{"formula": "TiBa2O3F2", "sg": "P4/nmm, No. 129", "xc": "GGA-PBEsol", "mean electron effective mass [electron masses]": 0.82}
{"formula": "MgCd3TeSe3", "sg": "Cm", "xc": "GGA-PBEsol", "mean electron effective mass [electron masses]": 0.09}
{"formula": "C22H12N2O2S", "sg": "P-1, No. 2", "xc": "TM", "remark": "doubtful", "mean electron effective mass [electron masses]": 5.47}
{"formula": "Li6PO5I", "sg": "F-43m, No. 216", "case": "+1% (001) biaxial strain", "xc": "DFT-LDA", "mean electron effective mass [electron masses]": 0.53}
{"formula": "BaCaScNbO6", "sg": "R3", "xc": "GGA-PBEsol", "remark": "doubtful", "mean electron effective mass [electron masses]": 1.66}
{"formula": "SrPbF6", "sg": "R-3", "xc": "r²SCAN+D3(BJ)", "mean electron effective mass [electron masses]": 0.73}
{"formula": "lithium orthothiostannate", "sg": "I-42m, No. 121", "xc": "HSE06 hybrid DFT", "mean electron effective mass [electron masses]": 0.50}
{"formula": "ZnAg3KC6N6", "sg": "P312, No. 149", "case": "with the lattice vectors of KAg3CdC6N6", "xc": "GGA-PBEsol", "remark": "doubtful: it relaxed to a cell whose proportions differ from the given one's by over 8%", "mean electron effective mass [electron masses]": 0.55}
{"formula": "BaZnO2", "sg": "P3121", "xc": "optB88-vdW", "mean electron effective mass [electron masses]": 0.36}
{"formula": "Tl2GeSe3", "sg": "P-1, No. 2", "case": "-1.5% (001) biaxial strain", "xc": "GGA-PBEsol", "mean electron effective mass [electron masses]": 0.27}
{"formula": "C2H5N3O3", "sg": "Cc", "case": "at 1 GPa", "xc": "DFT-LDA", "mean electron effective mass [electron masses]": 2.14}
{"formula": "CH4N2Se", "sg": "Pmc21, No. 26", "xc": "HSE06+D3", "mean electron effective mass [electron masses]": 1.77}
{"formula": "Pb4ZnS2Se3", "sg": "I-4m2, No. 119", "xc": "r2SCAN meta-GGA", "mean electron effective mass [electron masses]": 0.63}
{"formula": "Ba2Cs2STe2", "sg": "C2/m, No. 12", "case": "with the lattice vectors of Cs2Pb2STe2", "xc": "r2SCAN meta-GGA", "remark": "doubtful", "mean electron effective mass [electron masses]": 1.24}
{"formula": "chalcopyrite CuBS2", "xc": "GGA-PBEsol", "mean electron effective mass [electron masses]": 0.44}
{"formula": "C14H8Se2", "sg": "P21/c, No. 14", "xc": "rVV10", "mean electron effective mass [electron masses]": 2.11}
{"formula": "Al2In2STe3", "sg": "P3m1, No. 156", "case": "-1% (0001) biaxial strain", "xc": "N12", "mean electron effective mass [electron masses]": 0.19}
{"formula": "Zn3Be2SSe4", "sg": "I-4m2, No. 119", "xc": "GGA-PBEsol", "mean electron effective mass [electron masses]": 0.18}
{"formula": "CdI2-type silicon disulfide", "sg": "P-3m1, No. 164", "case": "sheared by +6.75% between the [0001] and [11-20] axes", "xc": "rev-vdW-DF2", "remark": "doubtful", "mean electron effective mass [electron masses]": 0.38}
{"formula": "orthorhombic vanadium(V) oxide", "sg": "Pmmn, No. 59", "case": "sheared by +3% between the [001] and [010] axes", "xc": "rSCAN", "mean electron effective mass [electron masses]": 2.73}
{"formula": "wolframite nickel tungstate", "case": "+4.5% strain along [010], no Poisson relaxation", "xc": "r2SCAN meta-GGA", "mean electron effective mass [electron masses]": 1.14}
{"formula": "In3Al2PSb4", "sg": "C2", "case": "-1.5% biaxial strain in the (001) plane", "xc": "GGA-PBEsol", "mean electron effective mass [electron masses]": 0.05}
{"formula": "CS14", "sg": "R-3m", "case": "at 0.5 GPa", "xc": "TM", "mean electron effective mass [electron masses]": 0.61}
{"formula": "CoMnCsCl6", "sg": "P312, No. 149", "xc": "GGA-PBEsol", "remark": "doubtful", "mean electron effective mass [electron masses]": 4.37}
{"formula": "WMgN2", "sg": "P63/mmc, No. 194", "case": "-1% (0001) biaxial strain", "xc": "HSE06 hybrid DFT", "remark": "doubtful: two programs disagree under PBEsol", "mean electron effective mass [electron masses]": 0.57}
{"formula": "ZnCdTe2", "sg": "P-4m2, No. 115", "case": "under uniaxial strain of +3% in the [110] direction", "xc": "PBEsol+SOC", "mean electron effective mass [electron masses]": 0.04}
{"formula": "GaAl2Cu3Se6", "sg": "C2, No. 5", "xc": "DFT-LDA", "mean electron effective mass [electron masses]": 0.15}
{"formula": "PbRuO3", "sg": "P21/m", "case": "at 6 GPa", "xc": "rVV10", "remark": "doubtful: the gap is so narrow that the bands may be inverted", "mean electron effective mass [electron masses]": 2.86}
{"formula": "C2I4O2Pt2", "sg": "C2/c, No. 15", "xc": "HSE06+D3(BJ)", "remark": "doubtful", "mean electron effective mass [electron masses]": 1.64}
{"formula": "BiInKCs", "sg": "R3m, No. 160", "case": "P = 0.5 GPa", "xc": "LAK", "mean electron effective mass [electron masses]": 0.55}
{"formula": "scandium fluoride", "sg": "P63/mmc, No. 194", "case": "with the lattice vectors of YF3", "xc": "WC", "remark": "doubtful", "mean electron effective mass [electron masses]": 4.45}
{"formula": "C2H8ClNOGe", "sg": "P-1, No. 2", "case": "P = 4.5 GPa", "xc": "DFT-LDA", "mean electron effective mass [electron masses]": 1.17}